Computed values

Within PBE, SrPbTi<sub>2</sub>O<sub>6</sub> (space group Fm-3m) (remark: doubtful: the cell and its end members may not have kept one structure) is found to have an energy relative to the composition-weighted average of SrTiO<sub>3</sub> and PbTiO<sub>3</sub> in their Pm-3m forms of -0.831 meV per atom.